First-principles data

Cs2TeAt6 (I4/mmm); r²SCAN+rVV10 (remark: doubtful: it includes the strain energy of another functional's geometry); ΔH_f: -1.05 eV/atom
TaNi4Al5 (P4/mmm); LAK (remark: doubtful: it includes the strain energy of another functional's geometry); ΔH_f: -0.56 eV/atom
Mg₃AuRh₄ (I4₁/amd, no. 141); PET-MAD-S 1.6 (machine-learned potential); ΔH_f: -0.33 eV/atom
RhKSe₂ (R-3m, no. 166); r²SCAN; ΔH_f: -0.87 eV/atom